Computed values

Within r2SCAN, the (010) Al2 Sn4 Sr3 surface (C2/m) (9.1 Å thick film) is found to have a surface energy of 0.75 J/m^2.

Ga2Al3Sb4P (Cm) was studied in r2SCAN, where its harmonic mean of the directional hole effective masses equals 0.163 m_0 and its ΔE_mix vs. Cm Ga2Al3Sb5 and Cm Ga2Al3P5 equals 38.64 meV per atom.

Within SOGGA11, MnO (P-62m) is found to have a magnetic moment per atom of 2.33 μB per atom.

Eu1 K1 Na1 Nb1 O5 (P4/nmm) was studied in PBEsol, where its largest on-site spin moment equals 6.087 μ_B.

As_P (site 2 of 5) in P5 Sb1 (Cm) (1 out of 30) was studied in r2SCAN+D3(BJ)-ATM+SOC, where its calculated E_gap (HOMO-LUMO) equals 0.000 eV.

Within LDA, the (110) Cu2 Sc2 Sn1 surface (Cmmm) (3.9 Å thick film) (remark: doubtful: it includes the strain energy of another functional's geometry) is found to have a surface energy of 1.64 J/m^2.

the (11-20) ordered Mg0.25Cd0.75S0.25Te0.75 surface (P3m1) (4.5 Å thick film) was studied in PBEsol, where its conduction band minimum below the vacuum level equals 3.22 eV.

the (100) Ag1 Cu9 surface (C2/m) (16.2 Å thick film) was studied in r2SCAN, where its average DOS within approximately ±0.2 eV of the Fermi level equals 0.254 states/eV per atom.

As1 Ca1 Mg1 Sb1 Sr1 (Cmc2_1) was studied in PBEsol, where its B_0 equals 40 GPa.

Within PBEsol, neutral Vac_Sn (site 1 of 2) in ordered Mg0.5Hg0.5SnSe2 (P2/m) (32-atom cell, chemical potentials of the pure elements) is found to have an E_form of 0.78 eV.

Within optB86b-vdW, the (001) O4 Se1 Sr1 surface (I4_1/a) (12.1 Å thick film) is found to have a calculated smallest valence-to-conduction band gap at the same k-point of 3.806 eV.

Within r2SCAN, Br5 Cs2 I1 Ti1 (I4mm) is found to have a volume per atom of 36.9 Å^3/atom.

Within r2SCAN, neutral Vac_Cu (site 3 of 3) in Al8 Cu3 Ru1 (C222) (36-atom simulation cell) is found to have an average displacement of first-nearest-neighbor atoms away from the defect site of -0.038 angstrom and a maximum host-atom displacement of 0.065 angstrom.

Within r2SCAN+D4, Al2 S3 (I4_1md) (remark: doubtful: it includes the strain energy of another functional's geometry) is found to have a heat of formation of -1.27 eV per atom. In the lab, Al2 S3 (P61) shows a formation enthalpy of -172.9 kcal/mol, or -1.5 eV/atom (298 K, combustion microbomb calorimetry).

Within LDA, Ti_Si (site 3 of 3) in open-framework Si (Si24) (1 out of 36) (remark: doubtful: it includes the strain energy of another functional's geometry) is found to have an energy of substitution of 2.42 eV.

Within r2SCAN, Hf1 Pb2 Pt5 (I4/mmm) is found to have an average DOS within approximately ±0.4 eV of the Fermi level of 0.446 states/eV per atom, a G_Hill of 34.38 GPa, an E_VRH of 96.40 GPa, a Poisson's ratio ν_H in the Hill approximation of 0.402, a polycrystalline longitudinal sound velocity of 3.434 km/s and a transverse elastic wave velocity in the polycrystal of 1.391 km/s.